zincblende AsGa (F-43m, cubic), (H_i + V_As) complex, charge +2, C3v symmetry, atom: the defect's H, with 1 Ga as neighbours
functional: r2SCAN
largest principal self-force constant with all other atoms frozen: 9.86 eV/Å²
self-force constant along the middle principal axis with the rest of the lattice frozen: 0.99 eV/Å²
minimum principal value of the onsite force-constant tensor Φ_ii (all other atoms clamped): 0.99 eV/Å²
H − D isotopic difference in harmonic zero-point vibrational energy (ZPVE): 48 meV

BN (F-43m), C on B's site next to S on N's site, charge +1, C3v symmetry, atom: the defect's C, with 3 N and 1 S as neighbours
functional: r2SCAN
largest principal self-force constant with all other atoms frozen: 43.5 eV/Å²
self-force constant along the middle principal axis with the rest of the lattice frozen: 42.9 eV/Å²
minimum principal value of the onsite force-constant tensor Φ_ii (all other atoms clamped): 19.0 eV/Å²

wurtzite AlN (P63mc), interstitial H next to interstitial N, charge +1, C1 symmetry, atom: the defect's N, with 1 H, 1 N and 2 Al as neighbours
functional: r2SCAN
largest principal self-force constant with all other atoms frozen: 51.1 eV/Å²
self-force constant along the middle principal axis with the rest of the lattice frozen: 40.2 eV/Å²
minimum principal value of the onsite force-constant tensor Φ_ii (all other atoms clamped): 20.8 eV/Å²

hexagonal La2O3, (Si_La + Al_La) complex, charge -1, C1 symmetry, atom: the defect's Al, with 4 O as neighbours
functional: r2SCAN
remark: the structure may be metastable in r2SCAN
largest principal self-force constant with all other atoms frozen: 28.1 eV/Å²
self-force constant along the middle principal axis with the rest of the lattice frozen: 25.2 eV/Å²
minimum principal value of the onsite force-constant tensor Φ_ii (all other atoms clamped): 19.9 eV/Å²

CuAu-I ordered InGaAs2 (P-4m2), S on As's site next to interstitial H, In and Ga in alternate (001) planes (the real alloy is mostly random), charge 0, Cs symmetry, atom: the defect's H, with 1 Ga as neighbours
functional: r2SCAN
largest principal self-force constant with all other atoms frozen: 10.6 eV/Å²
self-force constant along the middle principal axis with the rest of the lattice frozen: 2.28 eV/Å²
minimum principal value of the onsite force-constant tensor Φ_ii (all other atoms clamped): 1.79 eV/Å²
H − D isotopic difference in harmonic zero-point vibrational energy (ZPVE): 57 meV

zinc-blende AlAs (F-43m), O on As's site next to O on As's site, charge +2, C2v symmetry, atom: one of the defect's two O, with 3 Al as neighbours
functional: r2SCAN
remark: further local modes may be missing
largest principal self-force constant with all other atoms frozen: 11.4 eV/Å²
self-force constant along the middle principal axis with the rest of the lattice frozen: 10.0 eV/Å²
minimum principal value of the onsite force-constant tensor Φ_ii (all other atoms clamped): 6.15 eV/Å²

ZB InP, (V_P + Si_In) complex, charge +1, Cs symmetry, atom: the defect's Si, with 3 P as neighbours
functional: r2SCAN
largest principal self-force constant with all other atoms frozen: 11.8 eV/Å²
self-force constant along the middle principal axis with the rest of the lattice frozen: 11.8 eV/Å²
minimum principal value of the onsite force-constant tensor Φ_ii (all other atoms clamped): 4.52 eV/Å²